According to DFT-HSE06, O vacancy with added Cl near the amorphous Al<sub>2</sub>O<sub>3</sub>/amorphous InGaZnO<sub>4</sub> interface (d<sub>int</sub> = 1.2 Å (in a-Al<sub>2</sub>O<sub>3</sub>, from interface #1)) (remark: one site in one model; includes a wider rearrangement of the stack; not checked against measurements) has a binding energy (positive if bound) relative to a free Cl atom (charge +1 before and after) of 3.83 eV. At the HISS level, V_O–Cl complex near the a-SiO<sub>2</sub>/a-InGaZnO<sub>4</sub> interface, model 2 (d<sub>int</sub> = 1.3 Å (in a-InGaZnO<sub>4</sub>, from interface #2)) (remark: one site in one model; not checked against measurements) shows a binding energy (positive if bound) relative to a free Cl atom (Fermi level at the CBM of amorphous InGaZnO4) of 3.15 eV.